Simulation summary

amorphous Al2O3 with 7.2 F per nm², ligand transfer F* + Sn(acac)2 → acac* + SnF(acac), which hands acac to a top Al atom (originally bonded to 2 O and 2 F), 1.11 nm² cell by r2SCAN+rVV10 (remark: one patch of a glass that a learned potential made; the surface is metastable, as it has a lower form) → d(O–Al) of the new bond in the product 1.83 Å